Calculated properties

* Ga2GeSe (I-42d), (110) face: the study of adsorption in HSE06 (starting from r²SCAN+rVV10's structures) E_ads of CO (HSE06) -0.18 eV
* indium phosphide, (110) face: the study of adsorption in HSE06 (starting from r²SCAN's structures) E_ads of CO (HSE06) -0.19 eV
* AsGeMo (C2/m), (20-1) face: the study of adsorption in HSE06 (starting from r²SCAN's structures) E_ads of CO (HSE06) -1.401 eV
* IrNbSi (Pnma), (210) face: the study of adsorption in HSE06 (starting from r²SCAN's structures) E_ads of CO (HSE06) -2.048 eV
* NbW4 (C2/m), (40-1) surface: the study of adsorption in HSE06 (starting from r²SCAN's structures) E_ads of CO (HSE06) -2.537 eV
* CrLa2MgO6 (P-1), (021) face: the study of adsorption in HSE06 (starting from r²SCAN's structures) E_ads of CO (HSE06) -0.81 eV
* manganese tungstate (P2/c), (010) face: the study of adsorption in HSE06 (starting from r²SCAN's structures) E_ads of CO (HSE06) -0.24 eV, E_ads of H2O (HSE06) -0.66 eV, HSE06 adsorption energy difference (CO minus H2O) 0.42 eV
* AgInTe4Zn2 (I-42m), (001) face: the study of adsorption in HSE06 (starting from r²SCAN+rVV10's structures) E_ads of CO (HSE06) -0.02 eV